Crystal & Space group & Case & Theory & Remark & Surface energy γ [J m-2] \\
\hline
K2NaNbSe4 & I-42m & (100) surface, 12.0 Å film & LDA & doubtful: it includes the strain energy of another functional's geometry & 0.26 \\
Al$_2$Ag$_2$La(100) & I4/mmm, tetragonal & 6.7 Å thick layer & PBEsol & - & 1.27 \\
Al$_4$Zn$_4$Mg$_5$(101) & I4/m, tetragonal & 3.8 Å thick layer & HSE06 & doubtful: it includes the strain energy of another functional's geometry & 0.90 \\
RhFeBaAs$_2$(100) & I$\bar{4}$m2, tetragonal & 4.0 Å thick layer & PBEsol+SOC & doubtful: it includes the strain energy of another functional's geometry & 1.10 \\
L12 Pd$_3$Ti(311) & Pm$\bar{3}$m, cubic & 7.0 Å thick layer & LDA & doubtful: it includes the strain energy of another functional's geometry & 2.49 \\
CaSr$_6$Ba$_2$(110) & C2/m, monoclinic & 10.8 Å thick layer & PBEsol & - & 0.45 \\
InMgLi$_2$(110) & Fm$\bar{3}$m, cubic & 7.0 Å thick layer & PBEsol & - & 0.77 \\
Ga$_3$NiRh$_2$Hf$_3$(10$\bar{1}$0) & P$\bar{6}$2m, hexagonal & 12.3 Å thick layer & HSE06 & doubtful: it includes the strain energy of another functional's geometry & 2.24 \\